Task: estimate the HSE06 result for CdCrO4 (Cmcm).
Answer: electronic permittivity 3.63, refractive index 1.90, birefringence 0.132, reflectance below the gap 0.097 and electronic polarisability 9.58 Å³ per formula unit

Q: What does r2SCAN and r2SCAN+rVV10 give for Ba2MgP2 (Ibam)?
A: The electronic permittivity is 7.61, the ionic permittivity is 12.3, the refractive index is 2.76, the birefringence is 0.205, the reflectance below the gap is 0.219 and the electronic polarisability is 24.4 Å³ per formula unit.

Task: estimate the r2SCAN result for SrGaH5 (Pnma).
Answer: electronic permittivity 3.67, refractive index 1.92, birefringence 0.066, reflectance below the gap 0.099, electronic polarisability 9.90 Å³ per formula unit and highest polar longitudinal frequency 1933 cm-1

Task: estimate the HSE06 result for MnCrNbO6 (P42nm).
Answer: electronic permittivity 6.44, refractive index 2.54, birefringence 0.186, reflectance below the gap 0.189 and electronic polarisability 14.3 Å³ per formula unit

Q: What does r2SCAN and HSE06 give for CuZnPdO4 (Imma)?
A: The electronic permittivity is 5.80, the ionic permittivity is 4.33, the refractive index is 2.41, the birefringence is 0.379, the reflectance below the gap is 0.171 and the electronic polarisability is 11.2 Å³ per formula unit.

Task: estimate the HSE06 result for TlAuCl4 (C2/c).
Answer: electronic permittivity 3.91, refractive index 1.98, birefringence 0.147, reflectance below the gap 0.108 and electronic polarisability 19.1 Å³ per formula unit

Q: What does r2SCAN+U and HSE06 give for Ga2CrSbO8 (Cmmm)?
A: The electronic permittivity is 5.91, the ionic permittivity is 42.7, the refractive index is 2.43, the birefringence is 0.503, the reflectance below the gap is 0.174 and the electronic polarisability is 18.1 Å³ per formula unit.

Task: estimate the r2SCAN result for fresnoite (Ba2TiSi2O8).
Answer: electronic permittivity 3.16, ionic permittivity 10.4, refractive index 1.78, birefringence 0.030, reflectance below the gap 0.078 and electronic polarisability 19.1 Å³ per formula unit
When it is measured, the refractive index is 1.775 (fresnoite) and the size of the birefringence is 0.01 (fresnoite, single crystal, at 589 nm, synthetic).

Task: estimate the HSE06 result for ZnSb2O3Cl2 (Pnma).
Answer: electronic permittivity 3.84, refractive index 1.96, birefringence 0.052, reflectance below the gap 0.105 and electronic polarisability 17.6 Å³ per formula unit

Q: What does HSE06 give for Ba4Ga6O12S (I-43m)?
A: The electronic permittivity is 2.89, the refractive index is 1.70, the birefringence is 0.000, the reflectance below the gap is 0.067 and the electronic polarisability is 42.4 Å³ per formula unit.

Q: What does HSE06 give for SrAgBiF6 (P42nm)?
A: The electronic permittivity is 2.37, the refractive index is 1.54, the birefringence is 0.047, the reflectance below the gap is 0.045 and the electronic polarisability is 12.5 Å³ per formula unit.

Q: What does HSE06 give for Sr3SbAs (P21/c)?
A: The electronic permittivity is 7.89, the refractive index is 2.81, the birefringence is 0.028, the reflectance below the gap is 0.226 and the electronic polarisability is 29.2 Å³ per formula unit.